Task: estimate the BEEF-vdW result for a neutral Zr-on-Ba antisite in Ba2LaZrO6 (C2/m) (30-atom cell).
Answer: density of states within about 0.4 eV of the Fermi level 0.686 states/eV per atom

Task: estimate the r2SCAN result for Fe incorporated on the Ni sublattice (Fe_{Ni}) in Pd-Ni compound Pd3Ni (I4/mmm) (1 out of 8).
Answer: density of states within about 0.4 eV of the Fermi level 1.099 states/eV per atom, spin polarisation near the Fermi level -55.15 %, net spin moment of the cell 17.26 μB and largest spin moment on one atom 3.557 μB

Q: What does HSE06 give for hexagonal MgB2?
A: The density of states within about 0.4 eV of the Fermi level is 0.173 states/eV per atom.

Q: What does r²SCAN+SOC give for a neutral Ta vacancy in TaRhCu2 (I-4m2) (36-atom cell)?
A: The density of states within about 0.4 eV of the Fermi level is 0.397 states/eV per atom.

Q: What does r2SCAN give for Br incorporated on the Po sublattice (Br_{Po}) in Ra2CuPoO6 (Fm-3m) (1 out of 4)?
A: The density of states within about 0.4 eV of the Fermi level is 0.256 states/eV per atom.

Task: estimate the PBEsol result for Ca incorporated on the La sublattice (Ca_{La}) (12-fold site) in La-Cu-Bi compound La5Cu2Bi (I4/mcm) (1 out of 20) (remark: doubtful: the cells may differ in a second way, such as a distortion that only some of them made, so their differences needn't come from the stated change).
Answer: density of states within about 0.4 eV of the Fermi level 1.186 states/eV per atom

Task: estimate the r²SCAN+SOC result for vanadium incorporated on the Nb sublattice (site 2 of 2) in Nb-Ir compound NbIr (Pmma) (1 out of 12).
Answer: density of states within about 0.4 eV of the Fermi level 0.862 states/eV per atom

Task: estimate the PBEsol result for Hf incorporated on the Zr sublattice (Hf_{Zr}) (site 1 of 2) in Zr-In compound Zr3In (I4/mmm) (1 out of 27).
Answer: density of states within about 0.4 eV of the Fermi level 0.949 states/eV per atom

Task: estimate the HISS result for Mo incorporated on the Ti sublattice (Mo_{Ti}) (5-fold site) in Ti4N3 (titanium nitride) (Cmmm) (1 out of 16).
Answer: density of states within about 0.4 eV of the Fermi level 0.331 states/eV per atom

Task: estimate the PBEsol result for Pd substituting for Pt in La6Ir2PtNi (R3) (1 in 4).
Answer: density of states within about 0.4 eV of the Fermi level 0.756 states/eV per atom

Q: What does PBEsol give for Ir incorporated on the Co sublattice (Ir_{Co}) (next to 10 Co and 2 Hf) in Hf-Co compound HfCo8 (I4/mmm) (1 out of 24)?
A: The density of states within about 0.4 eV of the Fermi level is 1.089 states/eV per atom, the spin polarisation near the Fermi level is -55.20 %, the net spin moment of the cell is 32.08 μB and the largest spin moment on one atom is 1.534 μB.

Task: estimate the GFN1-xTB (tight binding) result for N incorporated on the C sublattice (N_{C}) in Ge2C (I-4m2) (with 25% nitrogen).
Answer: density of states within about 0.4 eV of the Fermi level 0.191 states/eV per atom

Q: What does PBEsol give for Tl incorporated on the Sn sublattice (Tl_{Sn}) in La5Sn2O12 (lanthanum tin oxide) (C2/m) (1 out of 4)?
A: The density of states within about 0.4 eV of the Fermi level is 0.907 states/eV per atom.

Q: What does r²SCAN+rVV10 give for the Sc-Ni-Zn compound ScNiZn4 (Pmma)?
A: The density of states within about 0.4 eV of the Fermi level is 0.454 states/eV per atom.

Task: estimate the GAM result for a neutral vanadium vacancy (Vac_{V}) (site 1 of 2) in TaNb3V2C3 (tantalum niobium vanadium carbide) (P3m1) (simulation box of 36 atoms).
Answer: density of states within about 0.4 eV of the Fermi level 0.567 states/eV per atom

Task: estimate the r²SCAN+rVV10 result for a neutral In vacancy (V_{In}) (site 2 of 3) in Sc-Rh-In compound Sc2RhIn8 (P4/mmm) (simulation box of 33 atoms).
Answer: density of states within about 0.4 eV of the Fermi level 0.381 states/eV per atom

Q: What does HSE06+D3(BJ) give for a neutral B interstitial defect (B_{i}) in InSb4Te7 (P-3m1) (simulation box of 36 atoms)?
A: The density of states within about 0.4 eV of the Fermi level is 0.163 states/eV per atom.

Q: What does r²SCAN+SOC give for the Ti-Ta-Nb-Ru compound Ti3Ta2Nb2Ru7 (Pm)?
A: The density of states within about 0.4 eV of the Fermi level is 0.511 states/eV per atom.

Task: estimate the r2SCAN result for Zr incorporated on the Sc sublattice (Zr_{Sc}) in La-Sc-Ga compound LaSc2Ga2 (I4/mmm) (1 out of 10).
Answer: density of states within about 0.4 eV of the Fermi level 0.905 states/eV per atom

Task: estimate the PBEsol result for Sb incorporated on the Bi sublattice (Sb_{Bi}) in La4GeBiTe2 (P2/m) (1 out of 4).
Answer: density of states within about 0.4 eV of the Fermi level 0.349 states/eV per atom

Task: estimate the PBEsol result for Au incorporated on the Pd sublattice (Au_{Pd}) in Y-Sc-Pd compound YScPd (Pnma) (1 out of 8).
Answer: density of states within about 0.4 eV of the Fermi level 1.053 states/eV per atom

Task: estimate the r2SCAN result for a neutral native La interstitial (La_{i}) in La8Ge5Sb (I-4) (simulation box of 28 atoms).
Answer: density of states within about 0.4 eV of the Fermi level 0.644 states/eV per atom

Task: estimate the PBEsol result for a neutral C vacancy (site 3 of 4) in Ta6MoC7 (C2/m) (42-atom cell).
Answer: density of states within about 0.4 eV of the Fermi level 0.339 states/eV per atom

Task: estimate the rMS-RPBEl result for Sc3C2 (scandium carbide) (P-3m1).
Answer: density of states within about 0.4 eV of the Fermi level 0.401 states/eV per atom

Q: What does HISS give for the Mo-Co-Ga compound MoCoGa (I4mm)?
A: The density of states within about 0.4 eV of the Fermi level is 0.399 states/eV per atom, the spin polarisation near the Fermi level is -42.68 % and the largest spin moment on one atom is 1.735 μB.

Q: What does r²SCAN+D3(BJ)-ATM give for Cl substituting for Se (site 2 of 2) in Y8GaP3Se4 (R-3m) (1 in 8)?
A: The density of states within about 0.4 eV of the Fermi level is 0.305 states/eV per atom.

Q: What does r2SCAN give for the Sc-Co-Pd compound Sc3Co2Pd (P4/mmm)?
A: The density of states within about 0.4 eV of the Fermi level is 0.383 states/eV per atom, the spin polarisation near the Fermi level is 40.29 % and the largest spin moment on one atom is 1.251 μB.

Task: estimate the HSE06 result for the Zr-Zn-In compound Zr2ZnIn (P4/mmm).
Answer: density of states within about 0.4 eV of the Fermi level 0.686 states/eV per atom

Q: What does SOGGA give for a neutral Pt vacancy in TiCo2Pt (P4/mmm) (32-atom cell)?
A: The density of states within about 0.4 eV of the Fermi level is 0.998 states/eV per atom, the spin polarisation near the Fermi level is -49.23 %, the net spin moment of the cell is 12.87 μB and the largest spin moment on one atom is 1.038 μB.

Task: estimate the r²SCAN+SOC result for Li incorporated on the Zn sublattice (Li_{Zn}) in Nb-Ir-Zn compound NbIrZn (P-62m) (1 out of 9).
Answer: density of states within about 0.4 eV of the Fermi level 0.634 states/eV per atom

Q: What does LAK give for NbW2CN2 (Amm2)?
A: The density of states within about 0.4 eV of the Fermi level is 0.297 states/eV per atom.

Task: estimate the PBEsol result for Nb incorporated on the Ta sublattice (Nb_{Ta}) in Hf2Ta2CN3 (P-3m1) (1 out of 8).
Answer: density of states within about 0.4 eV of the Fermi level 0.309 states/eV per atom